First-principles data

crystal; space group; functional; remark; result
Ag2CdSnSe2S2; #5; HSE06; -; calculated smallest valence-to-conduction band separation at the same k-point 1.00 eV
InAlTe3; Cc; HSE06; -; "calculated smallest valence-to-conduction band separation at the same k-point 1.84 eV; calculated band gap in the presence of spin-orbit coupling 1.44 eV; ρ 4.98 g/cm³; decomposition energy (negative if stable) 7 meV/atom"
Cu2ZnSnTe2Se2; #5; HSE06; -; calculated smallest valence-to-conduction band separation at the same k-point 0.61 eV
MgHg2CdTe4; #82; HSE06; -; "calculated smallest valence-to-conduction band separation at the same k-point 1.15 eV; calculated band gap in the presence of spin-orbit coupling 0.86 eV; ρ 6.23 g/cm³; decomposition energy (negative if stable) 9 meV/atom"
KGaH4; #62; HSE06; -; calculated smallest valence-to-conduction band separation at the same k-point 6.36 eV
Ta3NbV4O20; #6; r²SCAN+rVV10; -; calculated smallest valence-to-conduction band separation at the same k-point 2.52 eV
CdZn2Te3; Imm2; HSE06; -; calculated smallest valence-to-conduction band separation at the same k-point 1.90 eV
BaZnO2; #152; r2SCAN; -; calculated smallest valence-to-conduction band separation at the same k-point 2.88 eV
Al2(CN2)C; #115; r2SCAN; -; calculated smallest valence-to-conduction band separation at the same k-point 2.78 eV
GeCl; R-3m; HSE06; -; "calculated smallest valence-to-conduction band separation at the same k-point 1.09 eV; calculated band gap in the presence of spin-orbit coupling 0.99 eV"
PrCd3P3; #194; HSE06; 4f levels left out; "calculated smallest valence-to-conduction band separation at the same k-point 1.45 eV; calculated band gap in the presence of spin-orbit coupling 0.98 eV"
SrY4GeTe5; #12; HSE06; -; "calculated smallest valence-to-conduction band separation at the same k-point 0.78 eV; ρ 5.29 g/cm³"